DFT results

When an O atom (bonded to 3 Zn; 2.94 Å from the defect) at an O vacancy holding one H (charge -1; as H on metal; the missing O was bonded to 1 Ga and 2 Zn; nearest metals Ga at 1.5 Å, Zn at 1.5 Å, Zn at 1.9 Å, Zn at 3.1 Å and Zn at 3.2 Å) in amorphous gallium-zinc oxide (1:5 Ga:Zn) is calculated with HSE06 on r2SCAN geometries (remark: such values missed their lab check; a learned potential made the glass; it may ionize in a larger cell; metals trap two of the electrons, and in HSE06 such forms are almost never as stable as charge +1), the nuclear quadrupole coupling constant C_Q of ¹⁷O is 2.26 MHz.